{"compound": "SiO2(101) surface (α-cristobalite) bearing 4.9 OH/nm² as single silanols", "system": "reaction O-ZnMe* + H → O-Zn(CH2)* + H2 (hydrogen abstraction by a radical; following O-H* + ZnMe2 → O-ZnMe* + CH4; the grafted Zn is bonded to one O of the surface), slab model with a 1.63 nm² lateral cell", "method": "r2SCAN+rVV10", "remark": "not checked against measurements", "activation energy from the adsorbed state [eV]": 0.19, "transition-state energy relative to the separated reactants [eV]": 0.10, "backward barrier from the adsorbed products [eV]": 0.35, "overall activation energy, largest rise from any state to a later one, with desorption included [eV]": 0.19}
{"compound": "bixbyite In2O3", "space_group": "Ia-3", "system": "Hf on In's site next to interstitial O, charge -1, C1 symmetry, local vibrational mode: the 3rd highest of 5, mostly of atoms other than the defect's O", "method": "RPBE at r2SCAN's lattice", "remark": "its lab check passed, but had no case like this; may lie within the host's longitudinal optical band", "harmonic vibrational frequency (80-site supercell, single k-point) [cm⁻¹]": 675}
{"compound": "CH3OH* dissociation to CH2OH* and H* on the Rh(111) surface at a Cp precoverage of 1.9 nm⁻²", "system": "slab area 1.57 × 10⁻¹⁴ cm² per cell", "method": "harmonic transition-state theory on RPBE//rev-vdW-DF2", "remark": "any barrier to entering the layer is left out", "log10(s_r) at 300 °C, with s_r the reactive sticking coefficient without blocking by the layer": -11.1}
{"compound": "hydroxylated α-Al2O3(1-102), with 4.1 terminal OH and 4.1 bridging OH per nm²", "system": "C atom (bonded to H and 2 C) of intact adsorbed acetylacetone (enol), coverage 0.82 per nm²", "method": "HSE06 ΔSCF on r2SCAN+rVV10 geometries", "remark": "not checked against measurements; at best metastable, as a reacted form is lower", "BE(C 1s) − BE(C 1s of C bonded to H and 2 C in Hacac gas) [eV]": -0.27}
{"compound": "zircon (ZrSiO4)", "system": "Er_{Si} center", "method": "r2SCAN meta-GGA", "number of unpaired electrons outside 4f shells in charge state +3": 0.0, "number of unpaired electrons outside 4f shells in charge state +2": 1, "number of unpaired electrons outside 4f shells in charge state +1": 0.0, "number of unpaired electrons outside 4f shells in charge state 0": 1, "number of unpaired electrons outside 4f shells in charge state -1": 0.0}
{"compound": "amorphous In-Ga-O with In:Ga = 1:2", "system": "O atom (bonded to 2 In and 1 Ga; 3.83 Å from the defect) at an O vacancy (charge +2; the missing O was bonded to 2 In and 2 Ga; nearest metals Ga at 2.3 Å, In at 2.4 Å, Ga at 2.4 Å, In at 2.4 Å and Ga at 3.3 Å)", "method": "HSE06 on r2SCAN geometries", "remark": "such values missed their lab check; a learned potential made the glass", "nuclear quadrupole coupling constant C_Q of ¹⁷O [MHz]": 6.01}
{"compound": "ferroelectric orthorhombic hafnium dioxide", "system": "Sr_{Hf}–Sr_{Hf} pair, charge 0, spin 1, about C1 symmetry, nucleus: Hf with 7 O at 2.02 to 2.27 Å, 4.01 Å from the atom with the most spin", "method": "DD-PBE0 on HSE06 geometries", "remark": "the electron may be partly the host's own; the isotropic part lacks core polarization", "isotropic hyperfine coupling constant of ¹⁷⁷Hf [MHz]": 12.5, "axial part (A∥ − A_iso)/2 of the ¹⁷⁷Hf hyperfine tensor [MHz]": 2.99}
{"compound": "product complex of the gas-phase ligand exchange Rh(Me-amd)(CO)2 + Zn(C2H5)2 → Rh(C2H5)(CO)2 + Zn(Me-amd)(C2H5)", "system": "singlet; Me-amd: N,N'-dimethylacetamidinate", "method": "PW6B95-D3(BJ)//ωB97X-D3(BJ)", "remark": "not checked against measurements", "enthalpy minus the summed enthalpies of the isolated reactants, all at 298 K [kJ mol⁻¹]": -106.3}
{"compound": "hydroxylated rutile SnO2(110), 4.7 OH_t and 4.7 OH_b per nm²", "system": "O atom (in HO2; bonded to O, and to Sn of the surface; accepting an H bond from O) of the adsorbed product of the step OH* + H2O2 → OOH* + H2O, surface concentration Γ = 0.78 nm⁻²", "method": "r2SCAN ΔSCF on r2SCAN+rVV10 geometries", "remark": "not checked against measurements; the product may have lower forms", "O 1s binding energy shift relative to the O atom bonded to H and O in gas-phase H2O2 [eV]": -3.56, "initial-state term of the O 1s core-level binding-energy shift relative to O with H and O neighbours in gaseous H2O2 [eV]": -0.63, "core-hole screening contribution to the O 1s binding-energy shift relative to O bonded to H and O in gaseous H2O2 [eV]": -2.93}
{"compound": "the aqueous cleavage of the Si-N bond of Si(OH)3-NHSi(NH2)3 (a cluster model of silicon nitride) by H3PO4", "system": "3 further explicit waters, etchant at 1 mol/L, associative path", "method": "ωB97M-V/SMD//B3LYP-D4", "remark": "this method missed its lab check", "free energy of the pre-reaction complex with respect to the isolated reactants at 25 °C [kJ mol⁻¹]": -17.7, "ΔG‡(TS1) vs. separated reactants (Si–O formation, 25 °C) [kJ mol⁻¹]": 33.5, "ΔG of the adduct intermediate with respect to the separate reactants at 25 °C [kJ mol⁻¹]": -6.5, "relative Gibbs energy of the post-reaction complex (25 °C, separated reactants as zero) [kJ mol⁻¹]": -53.0}
{"compound": "Ni2Al3", "space_group": "P-3m1", "system": "freestanding 0.61-nm-diameter nanowire oriented along the [10-10] direction, 15 atoms/cell, cell formula Al9Ni6, 300 K, I ∥ wire axis", "method": "PBEsol on rescaled r2SCAN geometries", "remark": "not checked against measurements; very sensitive to the Fermi level", "ballistic conductance G_b [G₀]": 2.15, "ballistic Landauer conductance per cross-sectional area G/A [×10¹⁵ S/m²]": 0.571, "ballistic conductance per unit area relative to bulk": 0.944, "fraction of bulk conductivity at the same constant scattering time": 0.781}
{"compound": "LaAlO3 glass", "system": "reaction Al-O + H2O → Al-OH + H-O of one molecule with one Al-O bond, at a single typical bond 1.75 Å long, where the attacked aluminum has 4 Al–O bonds and the leaving oxygen has 2 O–Al and 2 O–La bonds, the reacting one at 85°, 121° and 126° to the others", "method": "transition-state theory on r2SCAN+rVV10", "remark": "not checked against measurements; a learned potential made the glass; other bonds change too; includes the molecule's move from another atom, where it may react more easily; no tunnelling or back reaction", "pre-exponential factor including the ZPE term at 25 °C (log10 of the value in s⁻¹)": 13.3, "pre-exponential factor including the ZPE term at 400 °C (log10 of the value in s⁻¹)": 13.3, "pre-exponential factor including the ZPE term at 900 °C (log10 of the value in s⁻¹)": 13.4}
{"compound": "CH2CHCH2-precovered (5.2 nm⁻²), Si-terminated NiSi2(111) with adsorbed SiH3SiH2SiH2", "system": "slab area 1.15 × 10⁻¹⁴ cm² per cell", "method": "RPBE//rev-vdW-DF2", "remark": "the same calculation in rev-vdW-DF2 missed its lab check on clean surfaces; the surface itself rearranges; the layer has a lower arrangement that the search missed; the search may have missed a lower arrangement of the layer", "ΔE_form (ref. SiH4(g) and H2(g)) [eV]": 1.56}
{"compound": "tantalum(IV) carbide", "space_group": "Fm-3m", "system": "Re_{Ta} center", "method": "optB86b-vdW on r2SCAN geometries", "remark": "not checked against measurements", "dissolution energy of Re with elemental bulk Re and Ta as reference states [eV]": 2.86}
{"compound": "vertically stacked bilayer of HfSSe over ZrS2 (HfSSe ordered S-Hf-Se from below) at the midway point between AbC AbC and AbC BcA stacking", "system": "stacking listed bottom to top, anions in uppercase, layers strained to a common in-plane lattice constant", "method": "optB86b-vdW", "remark": "not checked against measurements", "potential step ΔV (upper minus lower vacuum) [mV]": 22.5}
{"compound": "the aqueous oxidation of the Al-P bond of Al(OH)2(H2O)-PH2 (a cluster model of AlP) by H2O2", "system": "3 further explicit waters, etchant at 1 mol/L, multistep oxidation", "method": "r2SCAN-D4/SMD//B3LYP-D4", "remark": "this method missed its lab check; B3LYP-D4 and ωB97M-V disagree, so the saddle may be misplaced; the metal has fewer neighbors than in many solids, so may react far more easily than its film; the metal may hold too few waters; ωB97M-V's barriers on metals are below measured ones", "free energy of activation ΔG_act (25 °C, max. rise from reactants or any prior minimum) [kJ mol⁻¹]": 35.0, "log10 of the Eyring rate constant per bond (s⁻¹) at 25 °C and 1 M etchant": 6.7}